{"formula": "(101)-oriented alpha-cristobalite SiO2 with a silanol number of 4.9 OH/nm2 (all single silanols)", "case": "reaction O-SiH2(NEt2)* + NH2 → O-SiH(NEt2)* + NH3 (hydrogen abstraction by a radical; following O-H* + SiH2(NEt2)2 → O-SiH2(NEt2)* + HNEt2; the grafted Si is bonded to one O of the surface), simulation cell of area 1.63 nm²", "xc": "HSE06-D3(BJ)//r²SCAN+rVV10", "E_LUMO of the reacted slab vs. vacuum (any gas-phase product removed) [eV]": -2.42}
{"formula": "lone V atom on a substrate-free pristine 1T-ZrS2 single layer", "xc": "HSE06+rVV10 on r²SCAN+rVV10 geometries", "remark": "the same calculation in r2SCAN+rVV10 missed its lab check; may not be converged", "binding strength at the deepest site, measured from the isolated atom (positive if bound) [eV]": 3.38, "transition-state energy for penetration relative to the free atom [eV]": -0.71}
{"formula": "rutile SnO2", "sg": "P42/mnm", "case": "interstitial Fe, charge +3, 5 unpaired electrons, no free-carrier scattering, averaged over directions", "xc": "HSE06 (partly with r²SCAN force constants) + T-matrix and Boltzmann transport", "remark": "the same calculation in r2SCAN missed its lab check on dopants that give free carriers; the defect's scattering is probably a little low; leaves out scattering by the defect's spin or reorientation", "κph (T = 300 K, n_def = 1 × 10¹⁷ cm⁻³) [W/(m·K)]": 47.7, "phonon heat conductivity for 1 × 10¹⁸ defects per cubic centimetre at 300 K [W/(m·K)]": 47.1, "lattice thermal conductivity at 300 K for a defect concentration of 1 × 10¹⁹ cm⁻³ [W/(m·K)]": 42.8, "300 K lattice thermal conductivity at a defect density of 1E20 cm-3 [W/(m·K)]": 26.7, "phonon thermal conductivity at 300 K and a defect density of 1 × 10²¹ cm⁻³ [W/(m·K)]": 10.7}
{"formula": "single Ir adatom at a B-type step on Ir(111) with Si in every other edge site", "xc": "r²SCAN+rVV10", "remark": "this method missed its lab check on barriers; the adatom is metastable, as it's lower once it enters or rearranges the surface; the program warned about an electronic state; the added element's arrangement is assumed", "descent saddle-point energy for the hop mechanism, relative to the upper-edge adsorption site [eV]": 0.620, "descent saddle-point energy for the exchange mechanism, relative to the upper-edge adsorption site [eV]": 0.347}
{"formula": "monoclinic ZrO2, space group P21/c, doped with dysprosium (6.25% of cation sites) and containing 1.56% compensating oxygen vacancies", "case": "relaxed lattice parameters and positions (zero stress), one Zr30Dy2O63 SQS, no configurational averaging", "xc": "DFT-r2SCAN", "remark": "not checked against measurements", "total energy relative to the ferroelectric orthorhombic phase (Pca21) [meV per formula unit]": -42.0}
{"formula": "gaseous Mo(CO)3(PH3)⁺", "case": "doublet, cation of: tricarbonyl(phosphine)molybdenum", "xc": "ωB97X-D3(BJ)", "shortest Mo–C bond length (central atom to ligand) [Å]": 1.960, "longest center-to-ligand Mo–C distance [Å]": 2.097, "d(Mo–P) [Å]": 2.521, "narrowest C–Mo–C angle [deg]": 81, "widest C–Mo–C angle [deg]": 96, "narrowest C–Mo–P angle [deg]": 87}
{"formula": "the gas-phase dissociative electron attachment e⁻ + SnMe(OH)3 → Sn(OH)3⁻ + CH3", "xc": "ωB97M-V//ωB97X-D3(BJ)", "remark": "not checked against measurements", "thermochemical reaction threshold ΔE(0 K) [eV]": -0.06}
{"formula": "the gas-phase ion-pair formation e⁻ + RuO2F → RuOF⁺ + O⁻ + e⁻", "xc": "B2GP-PLYP-D3(BJ)//ωB97X-D3(BJ)", "remark": "not checked against measurements", "thermochemical reaction threshold ΔE(0 K) [eV]": 12.63}
{"formula": "Au3In2", "sg": "P-3m1, no. 164", "case": "structure optimized with r2SCAN", "xc": "PBEsol + Boltzmann transport with a constant mean free path", "remark": "not checked against measurements; the lattice has imaginary phonons at 295 K in one or more functionals", "Δρ⊥/ρ0 (orbital, averaged over three axes, Bλ = 100 T·nm) [%]": 1.9, "Δρ⊥/ρ0 (orbital, averaged over three axes, Bλ = 1000 T·nm) [%]": 50, "relative resistivity change from orbital motion in a longitudinal magnetic field, averaged over three axes at Bℓ = 100 T nm [%]": 1.1, "relative resistivity change from orbital motion in a longitudinal magnetic field, averaged over three axes at Bℓ = 1000 T nm [%]": 23}
{"formula": "amorphous In-Ga-Zn oxide (In:Ga:Zn = 1:4:1)", "case": "Ga atom (neighbours O at 1.81, 1.88, 1.90 and 1.95 Å; nearest metal Ga at 2.75 Å; 2.08 Å from the defect) at an O vacancy (charge +1; the missing O was bonded to 3 Ga; nearest metals Ga at 1.7 Å, Ga at 2.0 Å, Ga at 2.1 Å, Ga at 2.8 Å and Ga at 3.4 Å)", "xc": "LAK on r²SCAN geometries", "remark": "not checked against measurements; a learned potential made the glass; the isotropic part lacks core polarization; this form is never the stable one in HSE06", "⁶⁹Ga isotropic HFC constant [MHz]": 59.9, "⁶⁹Ga principal HFCC (smallest in magnitude) [MHz]": 52.0, "principal value of A(⁶⁹Ga) with the second-largest magnitude [MHz]": 54.6, "largest-magnitude principal value of the ⁶⁹Ga hyperfine tensor [MHz]": 73.2}
{"formula": "formation of Ir(CO)2* and CH3NC(CH3)NCH2* from Ir(CH3NC(CH3)NCH2)(CO)2* on IrAl(110) terminated by both Al and Ir atoms", "xc": "RPBE//rev-vdW-DF2", "remark": "this method puts whole depositions too far uphill", "reaction energy with each species adsorbed separately [eV]": -0.76}
{"formula": "conversion of adsorbed CHCHCHCHCH and adsorbed oxygen into adsorbed CHCHCCHCH and adsorbed OH on Ni(111)", "xc": "harmonic transition-state theory on optB88-vdW//rev-vdW-DF2", "remark": "the same calculation in rev-vdW-DF2 missed its lab check on barriers", "log10 of the forward reaction rate per site in s⁻¹ at unit coverages and 200 °C": 1.8, "log10 of the forward reaction rate per site in s⁻¹ at unit coverages and 300 °C": 3.8, "log10 of the forward reaction rate per site in s⁻¹ at unit coverages and 400 °C": 5.2, "lg(k_rev/s⁻¹) at 300 °C, site-normalised, unit coverages": 3.3}